Calculated properties

Compound, Symmetry, System, Functional, Remark, Result
monoclinic HfO2, #14, "N_i-F_O associate, lowest-energy configuration for each charge state", r²SCAN, the pair may not be bound; not checked against measurements, "lowest principal value of the elastic dipole (positive if it expands the crystal) (charge +2, Fermi level at the valence band top) -2.6 eV; middle principal value of the elastic dipole (positive if it expands the crystal) (charge +2, Fermi level at the valence band top) 8.4 eV; highest principal value of the elastic dipole (positive if it expands the crystal) (charge +2, Fermi level at the valence band top) 13.2 eV"
amorphous SiO2 film surface with an areal OH density of 4.1/nm², -, "reaction O-[C3H9Si]* + InCp → O-In* + [C3H9Si]C5H5 (InCp = (cyclopentadienyl)indium) at a full inhibitor layer of (dimethylamino)trimethylsilane (bound by SiMe3(NMe2) + H* → SiC3H9* + C2H7N; 2.8 per nm²), 1.45 nm² surface unit cell", ωB97M-V//r²SCAN+rVV10, not checked against measurements; one patch of a glass that a learned potential made; the slab has a lower form, transition-state energy (relative to the separated reactants) 2.02 eV; activation barrier (from the adsorbed state) 2.54 eV; reaction energy (from the separated reactants to the adsorbed products) 0.71 eV; reaction energy (from the separated reactants to the separated products) 1.24 eV
"NH2/NH-terminated amorphous Si3N4 (4.3 NH2/nm², 4.3 NH/nm²)", -, "reaction [C2H3O2]* + HfCp(NMe2)3 → NMe2* + [C2H3O2]Hf(C5H5)(NMe2)2 (HfCp(NMe2)3 = (cyclopentadienyl)tris(dimethylamido)hafnium) at a full inhibitor layer of acetic acid (bound by AcOH + NH2* → C2H3O2* + NH3; 4.3 per nm²), less one molecule per cell,, 10 Pa gas pressure, 1.16 nm² cell", transition-state theory on HSE06-D3(BJ)//r²SCAN+rVV10, "not checked against measurements; from a constrained structure, not a true saddle; its edge-sharing tetrahedra may be unusually reactive; one patch of a glass that a learned potential made; the slab has a lower form; with estimated vibrations", log10 of the rate constant of the reaction from the adsorbed state in s⁻¹ (250 °C) -6.7
NH3* + I* -> NH2* + HI* on N/Ti-terminated TiN (100), -, -, r²SCAN+rVV10//rev-vdW-DF2, the same calculation in rev-vdW-DF2 missed its lab check; a lower minimum lies just before the saddle; the top lies below the separated reactants or products, activation barrier from the separately adsorbed reactants 2.16 eV
reaction Al(iPr-amd)I2* → AlI2* + iPr-amd* on Al-terminated θ-CuAl2(001), -, "iPr-amd: N,N'-diisopropylacetamidinate", harmonic transition-state theory on optB88-vdW//rev-vdW-DF2, the same calculation in rev-vdW-DF2 missed its lab check on barriers; the saddle has no imaginary mode on a rigid slab; the surface itself rearranges; further bonds break past the saddle, "log10 of the forward rate constant in s⁻¹ (200 °C) 1.7; log10 of the forward rate constant in s⁻¹ (300 °C) 3.8; log10 of the forward rate constant in s⁻¹ (400 °C) 5.3; log10 of the backward rate constant in s⁻¹ (300 °C, per site at unit coverages) -2.4; log10 of the reaction probability per collision from the gas (300 °C) -5.1"
decomposition of adsorbed CHNH to adsorbed CH and adsorbed NH on the Ir(111) surface, -, -, rev-vdW-DF2, this method missed its lab check, activation barrier from the adsorbed reactant 1.37 eV
"diamond(100)(2×1) + 23.7 H/nm², adsorbed on the bare symmetric-dimer surface", -, "removal of one surface atom as CH3(g), surface unit cell of 1.01 nm²", r²SCAN+rVV10, "not checked against measurements; a rebuilt layer, which a real surface needn't reach; an upper bound; r2SCAN+rVV10's magnetism here may be an artefact", "removal energy (at the easiest site found, with any ligands taken from the surface) 3.88 eV"
Hf2Au, #139, structure optimized with r2SCAN, HSE06, -, "product ρλ of resistivity and mean free path (constant mean free path, along a) 19.0 ×10⁻¹⁶ Ω m²; product ρλ of resistivity and mean free path (constant mean free path, along c) 35.4 ×10⁻¹⁶ Ω m²; product ρλ of resistivity and mean free path (constant mean free path, from the conductivity's mean over directions) 22.5 ×10⁻¹⁶ Ω m²"
amorphous InGaZnO4 with 6.9 OH per nm², -, "surface O atom (bonded to Ga, and to Hf of the adsorbate; 0.3 Å below the adsorbate-free surface's top heavy atom) beside the adsorbed product of the step O-H* + Hf(NMe2)4 → O-Hf(NMe2)3* + HNMe2, coverage 0.86 per nm²", r²SCAN+rVV10, "one small patch, and a learned potential made the glass; the surface is metastable, as it has a lower form; the product may have lower forms", bond length O-Ga 1.81 Å; bond length O-Hf (to the adsorbate) 1.91 Å
zincite (ZnO), -, "point defect Va_O, charge +1, spin 1/2, about C3v symmetry, nucleus: Zn with 4 O at 1.96 to 1.97 Å, 3.25 Å from the atom with the most spin", HSE06, this charge is never the stable one; the isotropic part lacks core polarization, principal ⁶⁷Zn hyperfine value (smallest in size) -4.41 MHz; principal ⁶⁷Zn hyperfine value (middle in size) -4.71 MHz; principal ⁶⁷Zn hyperfine value (largest in size) -4.71 MHz
"hydroxylated monoclinic ZrO2(-111), with 4.5 bridging OH per nm²", -, "reaction [C4H8O]H* + Hf(NMe2)4 → [C4H8O]Hf(NMe2)3* + HNMe2 (Hf(NMe2)4 = tetrakis(dimethylamido)hafnium) at a full inhibitor layer of butanal (bound by butanal + H* → C4H9O*; 3.0 per nm²), 1.33 nm² cell", ωB97M-V//r²SCAN+rVV10, not checked against measurements; the top may be a constrained point on the way into the layer, transition-state energy (relative to the separated reactants) -0.24 eV
"aqueous conversion of [La(OH)(H2O)7]²⁺ (dodecahedral, singlet) to [La(OH)(H2O)5]²⁺ (octahedral, singlet)", -, H₂O(l) used to balance the equation, PBE0-D3(BJ)/SMD//B3LYP-D4 with no outer waters, not checked against measurements, standard Gibbs energy change at 25 °C 5.2 kJ/mol
"AlEt3 adsorbed on AlN(0001), with NH2 on three in four of the top Al atoms and NH3 on the rest", -, associative (non-dissociative) adsorption at 1.00 nm⁻², HSE06-D3//r²SCAN+rVV10, "not checked against measurements; the slab has an unscreened polarization field; counts from the monomer, though the vapour can be largely dimers", adsorption energy (negative if bound) -1.30 eV
fragmentation of adsorbed CH2NH2 into CH2 and NH2 adspecies on Si-terminated NiSi2(111), -, -, r²SCAN+rVV10//rev-vdW-DF2, not checked against measurements, reaction energy (each species adsorbed separately) -0.34 eV
two-atom system of uncharged Mn and Zn in free space, -, "lowest state identified, spin-unrestricted SCF", scalar-relativistic Hartree-Fock, unlike r2SCAN's, net number of unpaired spins (0.4 Å apart) 3; net number of unpaired spins (1.2 Å apart) 7; net number of unpaired spins (1.3 Å apart) 7; net number of unpaired spins (1.4 Å apart) 7; net number of unpaired spins (1.5 Å apart) 7; net number of unpaired spins (1.6 Å apart) 7
Si2N2O, Cmc21, "vacancy of O next to a vacancy of O, in its lowest form at each charge", r²SCAN, not checked against measurements, "relaxation volume (charge +2, Fermi level at the valence band top) -7.1 Å³; relaxation volume (charge +2, Fermi level at the conduction band bottom) 14.2 Å³; slope of the formation energy with tensile biaxial strain in the (001) plane (charge +2, Fermi level at the valence band top) 215 meV/%; slope of the formation energy with tensile strain under uniaxial stress along [100] (charge +2, Fermi level at the valence band top) 235 meV/%"
zinc-blende InAs, F-43m, Sr on In's site, DD-RSH-CAM, this method missed its lab check, lowest stable charge -1 e
a-In-Zn-O (cation ratio In:Zn = 1:5), -, "quenched, defect-free, sample ID 1", r²SCAN ΔSCF, such values missed their lab check; a learned potential made the glass, change in the mean binding-energy difference O 1s less In 3d (relative to crystalline In2O3) -0.05 eV; change in the mean binding-energy difference O 1s less Zn 2p (relative to crystalline ZnO) -0.37 eV
Si(001)-(2×1) surface terminated with hydrogen except at the reaction site, -, "band of the rock of SiH3 bonded to Ge (2 modes per cell) at the reacting site after the step Si2H6(g) → SiH3* + SiH3* (at the two atoms of one dimer (bare Si and bare Ge)), 2.4 nm² supercell", GGA-PBEsol, the product may have lower forms, harmonic wavenumber (intensity-weighted mean) 475 cm-1
(2×1)-reconstructed Ge(100) surface with each dimer capped by one OH and one H and all OH on the same side of the row, -, "band of the C-H stretch of CH2 bonded to C and N (mixed with the symmetric C-H stretch of CH3 bonded to N; the lower in wavenumber of 2 such; one mode per cell) at the reacting site after the step O-H* + Hf(NEtMe)4 → O-Hf(NEtMe)3* + HNEtMe, 1.3 nm² supercell", r²SCAN+rVV10, the product may have lower forms, mean length of the stretching bonds 1.103 Å; Cartesian force constant between the bond's two atoms (along the bond) 27.0 eV/Å²; share of the named motion in the band 48 %
antipolar Pbca-Hf0.5Zr0.5O2 with 6.25% of the host cations replaced by titanium, -, "εxx = εyy = +1% referred to the polar phase's (001) plane, this phase's own lowest-energy orientation, one SQS realization, Hf15Zr15Ti2O64", HSE06 on r²SCAN+rVV10 geometries, not checked against measurements, energy relative to the polar Pca21 film -1.4 meV per formula unit
w-ZnO:Be with Be at 25% of cation sites, -, "film orientation (0001), -2% biaxial strain, single quasi-random Zn36Be12O48 supercell, mono-domain", r²SCAN, not checked against measurements; linear only in small strains, elastic constant C11 253 GPa; elastic constant C12 140 GPa; elastic constant C13 114 GPa; elastic constant C33 269 GPa; elastic constant C44 46 GPa
surface decomposition of NbF5* to NbF4* + F* on the Si termination of NbSi2(10-12), -, -, RPBE//rev-vdW-DF2, the top lies below the separated reactants or products, energy of the transition state relative to the gas-phase reactant 0.63 eV
gas-phase dissociation SnCl3(OSiH3)⁺ → SnCl3 + SiH3O⁺ (rearranged), -, -, ωB97M-V//ωB97X-D3(BJ), not checked against measurements; the ion is at best metastable, dissociation energy at 0 K -0.62 eV
Ru(chd)(CO)3 adsorbed on Ru(0001) precovered with 3.8 NH per nm², -, "1.59 nm² cell, chd: 1,3-cyclohexadiene", rev-vdW-DF2, this method missed its lab check on clean surfaces, adsorption energy (negative if bound) -3.24 eV; change in adsorption energy from the clean surface (positive if weaker) 0.49 eV
transition structure for gas-phase silyl-group transfer between AlH(CH3)2 and SiH2Cl2 to form Al(SiHCl2)(CH3)2 and H2, -, on the singlet potential energy surface, ωB97X-D3(BJ), -, Al-H distance (breaking bond) 1.72 Å; Al-H Mayer bond order (breaking bond) 0.54; H-Si distance (breaking bond) 1.85 Å; H-Si Mayer bond order (breaking bond) 0.35; Al-Si distance (forming bond) 2.63 Å; Al-Si Mayer bond order (forming bond) 0.45
"Al–Sb bond scission in Al(OH)2(H2O)-SbH2, a molecular model of AlSb, via acidic hydrolysis with H3O⁺ in water", -, "3 additional explicit water molecules, 1 M etchant, hydrolysis", LC-ωPBE-D3(BJ)/SMD//B3LYP-D4, "this method missed its lab check; the change with temperature is unreliable; the metal has fewer neighbors than in many solids, so may react far more easily than its film; the metal may hold too few waters; ωB97M-V's barriers on metals are below measured ones", "log10 of the Eyring rate per bond in s⁻¹ (80 °C, 1 mol/L of etchant) 5.8; log10 of the Eyring rate per bond in s⁻¹ (160 °C, 1 mol/L of etchant) 5.0"
"Si(NH2)2(OH)-NHSiH3 + 2 HF reaction in water (Si–N cleavage, silicon nitride cluster model)", -, "with 3 extra water molecules treated explicitly, 1 mol L⁻¹ preassembled etchant, via an associative pathway", ωB97M-V/C-PCM//B3LYP-D4, "this method missed its lab check; probably overstates the barrier, as another protonated group would leave first; ωB97M-V's Si-N barriers are far below those from measured etch rates", "Gibbs energy barrier at 25 °C (largest rise from the reactants or any minimum reached first) 47.8 kJ/mol; log10 of the Eyring rate per bond in s⁻¹ (25 °C, 1 mol/L of preassociated etchant) 4.4"
Mo, #229, "Sb on Mo's site at the 1/2⟨111⟩ edge dislocation, Burgers vector b = 1/2⟨111⟩, ξ = ⟨112⟩, glide on (110), linear defect density of 1 per 7.7 Å", GGA-PBEsol, the same calculation in r2SCAN missed its lab check in other metals, binding energy to the dislocation (positive if they attract) 1.18 eV
the gas-phase dissociative electron attachment e⁻ + Nb(NtBu)(OH)3 → Nb(NtBu)(OH)2⁻ + OH, -, -, B2GP-PLYP-D3(BJ)//ωB97X-D3(BJ), not checked against measurements, thermochemical threshold energy at 0 K 4.37 eV
"SiF3CH3* → CH3* + SiF3* over the Si-terminated (011) facet of RhSi (MnP-type structure, b < a < c)", -, -, harmonic transition-state theory on RPBE//rev-vdW-DF2, "the reactant is unbound in this method, so this means little", log10 of the forward rate constant in s⁻¹ (200 °C) -7.9; log10 of the forward rate constant in s⁻¹ (300 °C) -4.5; log10 of the forward rate constant in s⁻¹ (400 °C) -2.1
polar orthorhombic HfO2 (space group 29) with cation-site La at 6.25% and compensating O vacancies on 1.56% of the O sublattice, -, "(111) film, εxx = εyy = -2%, single SQS cell (Hf30La2O63)", r²SCAN+rVV10, -, density 10.420 g/cm³; effective polar phonon frequency 305 cm-1